DFT results

[r2SCAN] tetragonal ordered Ba0.5Ca0.5TiN2 (P4mm): strongest Raman line = 816 cm-1, strongest Raman line percent of area = 21, strongest Raman line efficiency = 1200 ×10⁻⁹ per cm per sr, total Raman efficiency = 5900 ×10⁻⁹ per cm per sr, mean electronic permittivity = 7.64
[HSE06] monoclinic BaV3O8 (P2_1/m): electronic permittivity = 4.19, refractive index = 2.05, birefringence = 0.099, reflectance below the gap = 0.118, electronic polarisability = 19.9 Å³ per formula unit
[HSE06 + spin-orbit coupling] orthorhombic LaInTe2 (Amm2), electrons as charge carriers: Seebeck coefficient at 300 K (doping 1e+18 per cm³) = -426 μV/K, Seebeck coefficient at 300 K (doping 1e+19 per cm³) = -231 μV/K, Seebeck coefficient at 300 K (doping 1e+20 per cm³) = -78 μV/K, Seebeck coefficient at 300 K (doping 1e+21 per cm³) = -32 μV/K
[r2SCAN] cubic In2Ru2O7 (Fd-3m) (remark: has imaginary modes; without LO-TO splitting): highest zone-center phonon frequency = 748 cm⁻¹
[r2SCAN] chalcopyrite-type zinc germanium phosphide (remark: signs depend on the cell's orientation): piezoelectric stress coefficient (e14) = -0.05 C/m², piezoelectric stress coefficient (e36) = -0.10 C/m²
[r2SCAN] AgNbO3 (Cmcm): formation energy = -2.07 eV per atom
[r2SCAN + spin-orbit coupling] tetragonal Ba2Ca2BiPO (I4mm) (remark: The undoped crystal's own electrons and holes change the coefficient by 10 μV/K or more up to 10¹⁸ per cm³ at 300 K, up to 10¹⁹ at 600 K and up to 10¹⁹ at 900 K, and the second set's often at heavier doping and lower temperature too. Those values hang on the gap, and on giving electrons and holes the same relaxation time. r2SCAN usually makes a gap too narrow. HSE06 gives these bands a gap of 0.37 eV): undoped Seebeck coefficient with scattering by density of states (300 K) = -138 μV/K, undoped Seebeck coefficient with scattering by density of states (600 K) = -82 μV/K, undoped Seebeck coefficient with scattering by density of states (900 K) = -50 μV/K
[r2SCAN+U] rhombohedral Bi2MnSnO6 (R3), 300 K: median free path (heat carriers) = 33 nm, median speed (heat carriers) = 2.1 km/s, median lifetime (heat carriers) = 12 ps
[r2SCAN] Zn2B2O5 (P-1): strongest infrared line = 1375 cm-1, strongest infrared line's intensity = 2162 km/mol, total infrared intensity = 7363 km/mol, highest polar longitudinal frequency = 1538 cm-1
[r2SCAN] Pr3Si2O8Cl (C2/c), at 300 K: lattice thermal conductivity = 1.8 W/(m K), isotopically pure lattice thermal conductivity = 1.9 W/(m K), lattice thermal conductivity in 100 nm grains = 1.5 W/(m K), lattice thermal diffusivity = 0.88 mm²/s, isochoric heat capacity = 2.10 MJ/(m³ K), heat capacity weighted anharmonic linewidth percent of frequency = 3.2
[r2SCAN] monoclinic Ta12MoO33 (C2) (remark: signs depend on the cell's orientation): electrons' part of the Pockels coefficient (r32) = -0.13 pm/V, electrons' part of the Pockels coefficient (r12) = 0.13 pm/V, electrons' part of the Pockels coefficient (r41) = 0.02 pm/V, electrons' part of the Pockels coefficient (r22) = 0.00 pm/V, electrons' part of the Pockels coefficient (r63) = 0.02 pm/V, electrons' part of the Pockels coefficient (r43) = -0.13 pm/V
[r2SCAN + spin-orbit coupling] sulvanite-type copper vanadium selenide (remark: The undoped crystal's own electrons and holes change the coefficient by 10 μV/K or more up to 10¹⁸ per cm³ at 900 K, and the second set's often at heavier doping and lower temperature too. Those values hang on the gap, and on giving electrons and holes the same relaxation time. r2SCAN usually makes a gap too narrow. HSE06 gives these bands a gap of 1.69 eV): undoped Seebeck coefficient (600 K) = 520 μV/K, undoped Seebeck coefficient (900 K) = 407 μV/K
[r2SCAN] Bi2SiO5 (C2/c): isochoric specific heat at 298 K = 0.290 J/(g K)
[HSE06 + spin-orbit coupling] monoclinic ordered BeSiAs0.5P1.5 (C2): undoped Seebeck coefficient (best conducting, 900 K) = -90 μV/K, undoped Seebeck coefficient (second, 900 K) = 25 μV/K, undoped Seebeck coefficient (third, 900 K) = -2 μV/K
[r2SCAN] Mg2TeO5 (C2/c), at 300 K: lattice thermal conductivity (a) = 9.2 W/(m K), lattice thermal conductivity (b) = 8.7 W/(m K), lattice thermal conductivity (c) = 14 W/(m K)
[HSE06 + spin-orbit coupling] Cd5Te4Se (P3m1): undoped carriers of each sign (600 K) = 1.7e+15 per cm³, undoped carriers of each sign (900 K) = 6.3e+16 per cm³
[r2SCAN+rVV10] trigonal Ca3Mg2Cu2Sb4 (P-3m1), 300 K: median speed (heat carriers along the best direction) = 1.7 km/s, median lifetime (heat carriers along the best direction) = 9.7 ps
[HSE06 + spin-orbit coupling] monoclinic Y4N2SeS2 (C2/m), positive charge carriers (holes): Seebeck coefficient at 300 K (doping 1e+18 per cm³) = 481 μV/K, Seebeck coefficient at 300 K (doping 1e+19 per cm³) = 286 μV/K, Seebeck coefficient at 300 K (doping 1e+20 per cm³) = 119 μV/K, Seebeck coefficient at 300 K (doping 1e+21 per cm³) = 27 μV/K
[r2SCAN and r2SCAN+rVV10] Ag2TeSe2S (Cc) (remark: signs depend on the cell's orientation): Pockels coefficient (r51) = -5.73 pm/V, Pockels coefficient (r21) = 2.48 pm/V, Pockels coefficient (r11) = 2.28 pm/V, Pockels coefficient (r62) = -2.27 pm/V
[r2SCAN+U] MgCoSiO4 olivine, 600 K: lattice thermal conductivity = 4.1 W/(m K), isotopically pure lattice thermal conductivity = 4.2 W/(m K), lattice thermal conductivity in 100 nm grains = 3.4 W/(m K), lattice thermal diffusivity = 1.2 mm²/s, isochoric heat capacity = 3.53 MJ/(m³ K), heat capacity weighted anharmonic linewidth percent of frequency = 3.5
[r2SCAN+rVV10 and r2SCAN] orthorhombic Na2Ga2GeSe6 (Fdd2): elastic constant (C11) = 57.1 GPa, elastic constant (C12) = 18.9 GPa, elastic constant (C13) = 26.9 GPa, elastic constant (C22) = 47.0 GPa, elastic constant (C23) = 15.1 GPa, elastic constant (C33) = 31.8 GPa
[r2SCAN+rVV10] Ba2GeSe2S2 (P21/m), at 600 K: frequency below which heat is carried in 100 nm grains (50%) = 35 cm-1, frequency below which heat is carried in 100 nm grains (90%) = 95 cm-1
[r2SCAN + spin-orbit coupling] half-Heusler MgCuSb (F-43m) (remark: The undoped crystal's own electrons and holes change the coefficient by 10 μV/K or more up to 10²¹ per cm³ at 300 K, up to 10²¹ at 600 K and up to 10²¹ at 900 K, and the second set's often at heavier doping and lower temperature too. Those values hang on the overlap, and on giving electrons and holes the same relaxation time. r2SCAN can close a real gap. HSE06 gives these bands no gap): undoped conductivity over relaxation time (300 K) = 90 ×10¹⁸ per Ω m s, undoped conductivity over relaxation time (600 K) = 93 ×10¹⁸ per Ω m s, undoped conductivity over relaxation time (900 K) = 97 ×10¹⁸ per Ω m s
[r2SCAN+rVV10] orthorhombic HfGeS3 (Pnma), 300 K: lattice thermal conductivity = 3.8 W/(m K), isotopically pure lattice thermal conductivity = 3.9 W/(m K), lattice thermal conductivity in 100 nm grains = 2.8 W/(m K), lattice thermal diffusivity = 2.3 mm²/s, isochoric heat capacity = 1.64 MJ/(m³ K), heat capacity weighted anharmonic linewidth percent of frequency = 2.5